| formula | symmetry | case | method | CBM depth below vacuum [eV] |
|---|---|---|---|---|
| SnSi4C2Ge3 | Imm2 | (100) slab, 3.5 Å thick layer | GAM | 3.8 |
| PbCdSe2 | P63mc | (10-10) slab, 7.3 Å thick layer | GGA-PBEsol | 3.9 |
| SrYAgSSe2 | Cmcm | (110) slab, 11.8 Å thick layer | HSE06 hybrid DFT | 3.0 |
| Mg2Cd3S5 | Imm2 | (010) slab, 10.2 Å thick layer | HSE06 hybrid DFT | 3.6 |
| LiSrBi | Pnma | (100) slab, 4.0 Å thick layer | WC | 1.8 |
| Fr2TeS2 | Cmc21 | (110) slab, 6.4 Å thick layer | HSE06 hybrid DFT | 1.1 |
| BeZnS2 | Cm | (11-20) surface, 7.2 Å film | HSE06 hybrid DFT | 2.7 |
| Pb5Se4Te | Immm | (001) slab, 10.9 Å thick layer | BEEF-vdW | 4.6 |
| KSnFBr2 | P21/m | atomically thin sheet, 2L | rVV10 | 3.2 |
| SrAg2GeS4 | Pmn21 | (010) slab, 13.0 Å thick layer | HSE06 hybrid DFT | 3.6 |
| NaYSSe | R3m | (11-20) slab, 6.0 Å thick layer | GGA-PBEsol | 3.0 |
| K2HOCl | P21/m | (100) slab, 12.1 Å thick layer | PBEsol+D3(BJ) | 1.0 |